BeCdSnSiP<sub>4</sub> in I-4 by DFT-LDA => electron band mass 0.30 m_e
Zn<sub>3</sub>SiGe<sub>2</sub>P<sub>6</sub> in C2 by DFT (PBEsol) => electron band mass 0.18 m_e
HfZr<sub>2</sub>Se<sub>3</sub>S<sub>3</sub> in Cm by r2SCAN-L (remark: doubtful) => electron band mass 0.64 m_e
MgHgTe2 in Pmn21 by WC => electron band mass 0.07 m_e
K<sub>3</sub>Rb<sub>5</sub>Pd<sub>4</sub>S<sub>4</sub>Se<sub>4</sub> in P1 by DFT (r2SCAN) (remark: doubtful) => electron band mass 0.69 m_e
AgAlSSe in Cc by rMS-RPBEl => electron band mass 0.19 m_e
BeZn<sub>3</sub>S<sub>2</sub>Se<sub>2</sub> in R3m by DFT (r2SCAN) => electron band mass 0.19 m_e
HfZrTi2S8 in C2/m, sheet, 2 layers by HISS (remark: doubtful) => electron band mass 0.48 m_e
rubidium orthosilicate in P-1 by DFT (PBEsol) => electron band mass 0.42 m_e
AlInGa3P5 in Cm by optB88-vdW => electron band mass 0.12 m_e
Sb2Se3, sheet by DFT (PBEsol) => electron band mass 0.12 m_e
MgSnSi<sub>2</sub>O<sub>6</sub> in R3, nanosheet, 3L by r2SCAN-L (remark: doubtful) => electron band mass 1.21 m_e
ScAl4As3Se3 in Pmm2 by rMS-RPBEl (remark: doubtful) => electron band mass 0.64 m_e
Hf<sub>4</sub>Se<sub>5</sub>S<sub>3</sub> in Pm by rVV10 => electron band mass 0.42 m_e
Al<sub>3</sub>InGa<sub>6</sub>P<sub>10</sub> in P1 by DFT (r2SCAN) (remark: doubtful) => electron band mass 0.38 m_e
BaSrZn<sub>2</sub>O<sub>4</sub> in Amm2 by WC => electron band mass 0.31 m_e